First-principles data

Task: estimate the GGA-PBEsol result for MoWN2 (Pmm2).
Answer: lowest optical phonon frequency at Γ (imaginary shown as negative) 110.8 cm-1

Task: estimate the RPBE result for Mg2HfTiO6 (Pmm2) (remark: doubtful).
Answer: directionally averaged hole effective mass (harmonic mean) 1.664 m_e

Task: estimate the GGA-PBEsol result for pyrite-type RuO₂.
Answer: heat of formation -1.07 eV/atom
In experiments on RuO2 (P42/mnm), the formation enthalpy is -72.8 kcal/mol (298 K).

Task: estimate the GGA-PBE result for rhombohedral Ti₃V₂CN₄ (R-3m).
Answer: calculated band gap 0.00 eV